DFT results

MgCd2ZnSe4 (Pm), neutral Zn vacancy, 32-atom cell
functional: HSE06 hybrid DFT
calculated HOMO-LUMO gap: 0.000 eV

La5Ru3Ga2 (I213), Zn substituting for Ga, 1 in 8
functional: HSE06 hybrid DFT
calculated HOMO-LUMO gap: 0.000 eV

Ga$_{8}$RhSe$_{7}$ (C2/m), dopants close together
functional: rVV10
calculated HOMO-LUMO gap: 0.000 eV

GaIrTiZn (F-43m), tin substitutional on gallium (SnGa), 1/8 substitution
functional: WC
calculated HOMO-LUMO gap: 0.000 eV

BeTl2GeTe4 (I-42m), Bi substituting for Be, 1 in 4
functional: GGA-PBEsol
calculated HOMO-LUMO gap: 0.000 eV

CdO$_{8}$Sn$_{2}$Zn$_{3}$ (R-3m), neutral antisite zinc on the tin sublattice (ZnSn), calculated in a cell of 28 atoms
functional: vdW-DF-cx
calculated HOMO-LUMO gap: 0.000 eV

Bi$_{3}$S$_{2}$Te (P-3m1)
functional: HISS
calculated HOMO-LUMO gap: 0.024 eV

AlGa$_{3}$In$_{4}$Sb$_{8}$ (Cm)
functional: DFT-LDA
calculated HOMO-LUMO gap: 0.000 eV

copper nitride (Pm-3m), vanadium substitutional on copper, 1/24 substitution
functional: r2SCAN meta-GGA
remark: doubtful: the moment doesn't fit the electron count, so bands are partly filled on this k-mesh
calculated HOMO-LUMO gap: 0.000 eV

As$_{4}$HfNi$_{2}$Pd$_{2}$TiZr (Pm), neutral vacant hafnium site (VHf), calculated in a cell of 44 atoms
functional: r2SCAN meta-GGA
calculated HOMO-LUMO gap: 0.000 eV

Cs$_{2}$P$_{2}$Pt (C2/c), selenium substitutional on phosphorus (SeP), 1/12 substitution
functional: PBE0
calculated HOMO-LUMO gap: 1.726 eV
total spin magnetic moment of the cell: 1 μB
largest local magnetic moment (spin contribution): 0.273 μB

As$_{2}$Ga$_{8}$P$_{3}$Sb$_{3}$ (P3m1), neutral antisite antimony on the phosphorus sublattice (SbP) (site 3 of 3), calculated in a cell of 48 atoms
functional: BLYP
calculated HOMO-LUMO gap: 0.000 eV

Ag$_{2}$LiSbSe$_{4}$ (I-4), zinc substitutional on silver (ZnAg) (site 2 of 2), 1/8 substitution
functional: HSE06 hybrid DFT
calculated HOMO-LUMO gap: 0.000 eV

Si7Ge2Sn5 (Cm), neutral Ge vacancy (next to 1 Si and 3 Sn), 42-atom cell
functional: HSE06 hybrid DFT
calculated HOMO-LUMO gap: 0.000 eV

monoclinic arsenic telluride, boron substitutional on tellurium (BTe) (site 3 of 3), 1/18 substitution
functional: r2SCAN+D3(BJ)
calculated HOMO-LUMO gap: 0.000 eV

As$_{3}$Ga$_{2}$In$_{3}$P$_{2}$ (Cm), selenium substitutional on phosphorus (SeP) (next to 2 Ga and 2 In), 1/6 substitution
functional: GGA-PBEsol
calculated HOMO-LUMO gap: 0.000 eV

SrRu2O6 (P-31m), P substituting for O, 1 in 18
functional: HSE06 hybrid DFT
calculated HOMO-LUMO gap: 0.000 eV

AsGa$_{7}$P$_{6}$ (Cm), selenium substitutional on phosphorus (SeP) (site 1 of 6), 1/12 substitution
functional: HSE06 hybrid DFT
calculated HOMO-LUMO gap: 0.000 eV

La2BiO5 (C2), S substituting for O (site 2 of 5), 1 in 20
functional: r2SCAN+D4
calculated HOMO-LUMO gap: 0.814 eV

chalcopyrite silver aluminum sulfide (I-42d), tin substitutional on silver (SnAg), 1/8 substitution
functional: GGA-PBEsol
calculated HOMO-LUMO gap: 0.000 eV

indium sulfide, arsenic substitutional on sulfur (AsS) (site 3 of 3) in a sheet, 1/12 substitution
functional: GGA-PBEsol
calculated HOMO-LUMO gap: 0.179 eV

Cu$_{4}$InSb (F-43m), neutral antisite antimony on the copper sublattice (SbCu), calculated in a cell of 24 atoms
functional: r2SCAN meta-GGA
calculated HOMO-LUMO gap: 0.000 eV

LiNbO3-type lithium tantalate, iron substitutional on lithium (FeLi), 1/8 substitution
functional: TM
calculated HOMO-LUMO gap: 0.000 eV

kapellasite (Cl$_{2}$Cu$_{3}$H$_{6}$O$_{6}$Zn), neutral vacant hydrogen site (VH), calculated in a cell of 36 atoms
functional: HSE06 hybrid DFT
calculated HOMO-LUMO gap: 1.213 eV
total spin magnetic moment of the cell: 5 μB
largest local magnetic moment (spin contribution): 0.772 μB

Al$_{4}$GaN$_{8}$Sc$_{3}$ (Cm), titanium substitutional on scandium (TiSc) (site 1 of 3), 1/6 substitution
functional: HISS
calculated HOMO-LUMO gap: 2.922 eV
total spin magnetic moment of the cell: 1 μB
largest local magnetic moment (spin contribution): 0.744 μB

cubic boron arsenide (F-43m), nickel substitutional on boron (NiB), 1/27 substitution
functional: mBJ
calculated HOMO-LUMO gap: 0.000 eV

ScAsSe (I4/mmm), neutral Sc vacancy, 30-atom cell
functional: HSE06 hybrid DFT
calculated HOMO-LUMO gap: 0.000 eV

Ag$_{3}$C$_{6}$CdKN$_{6}$ (P312), neutral interstitial hydrogen (H$_{i}$), calculated in a cell of 34 atoms
functional: PBE0
calculated HOMO-LUMO gap: 2.261 eV
total spin magnetic moment of the cell: 1 μB
largest local magnetic moment (spin contribution): 0.362 μB

tantalum arsenide (I4$_{1}$md), indium substitutional on tantalum (InTa), 1/18 substitution
functional: HSE06 hybrid DFT
calculated HOMO-LUMO gap: 0.000 eV

CaAgAsO4 (I-4), neutral Ag-on-As antisite, 28-atom cell
functional: GW (G0W0 from r2SCAN)
calculated HOMO-LUMO gap: 1.614 eV

B$_{2}$BeC$_{2}$ (Pmmn), neutral antisite boron on the carbon sublattice (BC) (site 1 of 3), calculated in a cell of 40 atoms
functional: r2SCAN meta-GGA
calculated HOMO-LUMO gap: 0.000 eV

B1 lead sulfide, iridium substitutional on lead (IrPb), 12.5% Ir doping
functional: TASK
calculated HOMO-LUMO gap: 0.000 eV